Simulation summary

Q: What does BEEF-vdW give for a substitutional cadmium impurity at the tin site (CdSn) in Pd9Ag2Sn (P4/mmm, no. 123) (site fraction 1/4)?
A: The substitution energy is 0.81 eV.

Q: What does DFT-HSE06 give for a substitutional tin impurity at the niobium site (SnNb) (site 1 of 2) in CoNb3S6 (P6322, no. 182) (site fraction 1/12) (remark: doubtful: it includes the strain energy of another functional's geometry)?
A: The substitution energy is 5.69 eV.

Task: estimate the DFT (LDA) result for Sb substituting for Hg in Cd5HgSeTe5 (P3m1) (1 in 4) (remark: doubtful: it includes the strain energy of another functional's geometry).
Answer: substitution energy 1.63 eV

Task: estimate the DFT-PBEsol result for Se substituting for As (next to 2 Al and 2 Ga) in Ga3AlAs4 (P-4m2) (1 in 16) (remark: doubtful).
Answer: substitution energy 0.24 eV

Q: What does MACE-MPA-0 (machine-learned potential) give for a substitutional selenium impurity at the chlorine site (SeCl) (site 2 of 2) in RbCl (R3m, no. 160) (site fraction 1/14)?
A: The substitution energy is 3.10 eV.

Task: estimate the rVV10 result for Ge substituting for S in 2H-WS2 (P63/mmc) (1 in 16).
Answer: substitution energy 3.46 eV

Task: estimate the BEEF-vdW result for a substitutional copper impurity at the palladium site (CuPd) in Mg2YPd (Cmcm, no. 63) (site fraction 1/6).
Answer: substitution energy 1.31 eV

Q: What does SG4 give for In substituting for Zn (next to 9 Ni and 3 Zn) in Ni3Zn4 (P63/m) (1 in 16)?
A: The substitution energy is 0.26 eV.

Q: What does optB88-vdW give for a substitutional chromium impurity at the molybdenum site (CrMo) in W2MoTe6 (P-6m2, no. 187) (site fraction 1/4) (remark: doubtful: it includes the strain energy of another functional's geometry)?
A: The substitution energy is 0.70 eV.

Task: estimate the optB88-vdW result for a substitutional hafnium impurity at the zirconium site (HfZr) (13-fold site) in Zr6ZnN (P-1, no. 2) (site fraction 1/18) (remark: doubtful: it includes the strain energy of another functional's geometry).
Answer: substitution energy 0.00 eV

Q: What does DFT-r2SCAN give for a substitutional tungsten impurity at the titanium site (WTi) in Ti3Cu (Pm-3m, no. 221) (site fraction 1/24)?
A: The substitution energy is 0.11 eV.

Q: What does mBEEF give for Pb substituting for In (site 1 of 2) in Ca2In3 (Fdd2) (1 in 18) (remark: doubtful: it includes the strain energy of another functional's geometry)?
A: The substitution energy is 0.01 eV.

Q: What does DFT-HSE06 give for a substitutional cobalt impurity at the nickel site (CoNi) in Mg2Sc3Ni3 (P63/mcm, no. 193) (site fraction 1/12)?
A: The substitution energy is 1.19 eV.

Q: What does DFT (LDA) give for a substitutional tin impurity at the gallium site (SnGa) (site 1 of 5) in Ga5AlP3As3 (P3m1, no. 156) (site fraction 1/15) (remark: doubtful: it includes the strain energy of another functional's geometry)?
A: The substitution energy is 1.54 eV.

Task: estimate the DFT-HSE06 result for a substitutional cadmium impurity at the aluminum site (CdAl) (4-fold site) in MgInAlO4 (Cm, no. 8) (site fraction 1/4) (remark: doubtful: it includes the strain energy of another functional's geometry).
Answer: substitution energy 6.38 eV

Q: What does DFT-HSE06 give for a substitutional zinc impurity at the germanium site (ZnGe) (site 3 of 3) in La2Pt3AgGe4 (C222, no. 21) (site fraction 1/12)?
A: The substitution energy is 0.72 eV.